Calculated properties

Q: What does r2SCAN+rVV10 give for PbLuMn2Te8 in P4mm (wavelength: 633, thickness: 10)?
A: The CIE a* is 14, the CIELAB b* is -18, the chroma is 23, the solar absorptivity of a planar surface is 47 %, the visible light transmission (VLT) at 10 nm film thickness is 68 % and the width of the photon-energy range with indefinite permittivity is 1.66 eV.

Task: estimate the r2SCAN result for aluminum chromium zirconium nitride (Al₃CrZr₂₄N₃₂) in No. 221 (wavelength: 555, thickness: 200).
Answer: CIE a* 5, CIELAB b* -13, chroma 14, solar absorptivity of a planar surface 45 %, visible light transmission (VLT) at 200 nm film thickness 9 % and width of the photon-energy range with indefinite permittivity 0.00 eV

Q: What does PBEsol give for intermetallic LiNi₂Al₄ in No. 166 (wavelength: 800, thickness: 10)?
A: The CIE a* is -1, the CIELAB b* is -18, the chroma is 18, the solar absorptivity of a planar surface is 32 %, the visible light transmission (VLT) at 10 nm film thickness is 40 % and the width of the photon-energy range with indefinite permittivity is 0.00 eV.

Task: estimate the r2SCAN result for B₉Cd₂N₉ in No. 10 (wavelength: 633, thickness: 10).
Answer: CIE a* -13, CIELAB b* 60, chroma 62, solar absorptivity of a planar surface 43 %, visible light transmission (VLT) at 10 nm film thickness 81 % and width of the photon-energy range with indefinite permittivity 1.80 eV

Q: What does PBEsol give for C₅Cl₄Hf₇ in No. 164 (wavelength: 555, thickness: 200)?
A: The CIE a* is -15, the CIELAB b* is -10, the chroma is 18, the solar absorptivity of a planar surface is 56 %, the visible light transmission (VLT) at 200 nm film thickness is 3 % and the width of the photon-energy range with indefinite permittivity is 0.00 eV.

Q: What does r2SCAN give for magnesium rhenium carbide (MgReC₂) in No. 194 (wavelength: 633, thickness: 10)?
A: The CIE a* is 1, the CIELAB b* is -8, the chroma is 8, the solar absorptivity of a planar surface is 59 %, the visible light transmission (VLT) at 10 nm film thickness is 53 % and the width of the photon-energy range with indefinite permittivity is 0.00 eV.

Q: What does r2SCAN give for mercury tantalum sulfide (HgTaS₂) in No. 194 (wavelength: 633, thickness: 10)?
A: The CIE a* is -2, the CIELAB b* is 7, the chroma is 7, the solar absorptivity of a planar surface is 64 %, the visible light transmission (VLT) at 10 nm film thickness is 40 % and the width of the photon-energy range with indefinite permittivity is 0.72 eV.